First-principles data

[r2SCAN+D3(BJ)] Zn4SeS3F4 [P1] (remark: doubtful: it includes the strain energy of another functional's geometry): ΔE_mix vs. C2 ZnSeF and C2 ZnSF = 1.737 meV/atom